{"compound": "aqueous equilibrium [Zr(OH)2(H2O)6]²⁺ + NO3⁻ + H⁺ ⇌ [Zr(NO3)(OH)(H2O)5]²⁺ + 2 H2O", "system": "ligand, in any protonation state: nitrate", "method": "ωB97M-V/SMD//B3LYP-D4 with no outer waters and a literature proton hydration energy", "remark": "not checked against measurements, and ωB97M-V/SMD's mean absolute error on binding constants is 8.1 log units", "log K value for the reaction at 25 °C": 1.6, "standard-state reaction Gibbs free energy (25 °C) [kJ/mol]": -9.1}
{"compound": "bare copper(111)", "system": "reaction [C5H4N]* + RuCp2 → C5H5* + [C5H4N]Ru(C5H5)* (RuCp2 = bis(cyclopentadienyl)ruthenium) at a full inhibitor layer of pyridine (bound by pyridine → C5H4N* + ½ H2; 4.7 per nm²), in-plane cell area 1.48 nm², pressure of the gas 10 Pa", "method": "transition-state theory on optB88-vdW//r2SCAN+rVV10", "remark": "not checked against measurements; from a constrained structure, not a true saddle; with estimated vibrations", "log k (base 10, k in s⁻¹) for the surface reaction from the adsorbed state at 250 °C": -47.1}
{"compound": "clean GaAs(001)-c(4×4)β surface", "system": "reaction PH2C(CH3)3(g) → PHC(CH3)3* + H* (dissociative adsorption) at the two atoms of one dimer (bare As and bare As), the block's central dimer, A_cell = 1.28 nm²", "method": "rev-vdW-DF2//r2SCAN+rVV10", "remark": "not checked against measurements", "ΔE_ads before reaction (negative if bound) [eV]": -0.46, "reaction energy at the most stable site found, from separated reactants to product [eV]": -0.33}
{"compound": "alpha-SnO", "space_group": "P4/nmm", "system": "Hf on Sn's site", "method": "DD-RSH-CAM", "remark": "a further charge may be stable; this method missed its lab check", "lowest stable charge state q [e]": 0.00}
{"compound": "RuAl", "space_group": "Pm-3m", "system": "free-standing (110) nanofilm (thickness 1.9 nm), 9 atomic layers thick, top surface covered by an ordered fluorine overlayer at 7.9 atoms nm⁻²", "method": "RPBE on rescaled r2SCAN geometries", "Fermi-level DOS normalized per conductor atom [states/(eV atom)]": 0.920}
{"compound": "a single Ir adatom on bare tetragonal W2N(001), of the β-Mo2N type", "method": "transition-state theory on rev-vdW-DF2", "remark": "the same calculation in r2SCAN+rVV10 missed its lab check on barriers; the adatom is metastable, as it's lower once it enters or rearranges the surface; the surface is metastable, as it has a lower form", "surface-diffusion hop rate per path, lowest-barrier direction, 25 °C [s⁻¹]": 2.7e-14, "surface-diffusion hop rate per path, lowest-barrier direction, 100 °C [s⁻¹]": 3.9e-09, "surface-diffusion hop rate per path, lowest-barrier direction, 250 °C [s⁻¹]": 0.0030, "surface-diffusion hop rate per path, lowest-barrier direction, 400 °C [s⁻¹]": 5.5}
{"compound": "perovskite cell of 8 SrTiO3 units with 1 of its titanium atoms replaced by carbon", "system": "unstressed P1 phase", "method": "PBEsol", "remark": "not checked against measurements", "lowest optical phonon frequency ω(Γ) for the 40-atom cell with no LO-TO correction [cm⁻¹]": 39, "highest long-wavelength optical phonon frequency (40-atom cell, no longitudinal-transverse splitting) [cm⁻¹]": 1415}
{"compound": "CsCl-type LuRh", "system": "r2SCAN-relaxed structure", "method": "HSE06 + Boltzmann transport with a constant mean free path", "remark": "the same calculation in r2SCAN missed its lab check; the mean Hall coefficient's sign depends on the scattering that is assumed", "apparent Hall density at T = 295 K based on the magnitude of the average R_H [×10²² cm⁻³]": 12.0, "Hall mobility at 295 K normalized to a 1 nm mean free path [cm² V⁻¹ s⁻¹]": 0.320}
{"compound": "reaction Al(N(CH3)2)3(g) + IrF6(g) + 3/2 H2(g) → IrAl(s) + 3 CH3NCH2(g) + 6 HF(g)", "method": "ωB97M-V with measured sublimation enthalpies and rev-vdW-DF2's formation energy of the solid", "remark": "this method missed its lab check", "Δ_rH(298 K) [eV]": -5.06}
{"compound": "N at a (20-21)[1-210] STGB in hcp Ru", "system": "solute coverage 1.39 atoms/nm²", "method": "r2SCAN", "remark": "this method missed its lab check", "segregation energy at the most stable site, relative to the most stable site in bulk Ru (negative = bound) [eV]": -1.26}
{"compound": "amorphous Al2O3 with 7.2 OH per nm²", "system": "reaction MoCl5 → MoCl4* + Cl* at a full inhibitor layer of hexafluoroacetylacetone (enol) (bound by Hhfac + OH* → C5HO2F6* + H2O; 2.7 per nm²), 1.11 nm² cell, gas at 10 Pa", "method": "transition-state theory on HSE06-D3(BJ)//r2SCAN+rVV10", "remark": "not checked against measurements; an unconfirmed saddle; one patch of a glass that a learned potential made; the slab has a lower form; with estimated vibrations", "activation energy for reaction out of the adsorbed state from the Arrhenius equation at 400 °C [eV]": 2.09, "log k (base 10, k in s⁻¹) for the surface reaction from the adsorbed state at 400 °C": -5.3, "log10 of the forward rate per site in s⁻¹ at 400 °C, ignoring the reverse reaction": -15.4}
{"compound": "alpha-cristobalite SiO2 (101) surface carrying 4.9 × 10¹⁴ NH2/cm²", "system": "band of the twist of NH2 bonded to Hf and Si (mixed with the rock of NH2 bonded to Hf and Si; one mode per cell) at the reacting site after the step N-H* + Hf(NEtMe)4 → N-Hf(NEtMe)3* + HNEtMe, computational cell 1.6 nm² in area", "method": "PBEsol", "remark": "such values missed their lab check in r2SCAN+rVV10; one of several forms of this termination; the product may have lower forms", "harmonic vibrational wavenumber ν̃ [cm⁻¹]": 1033}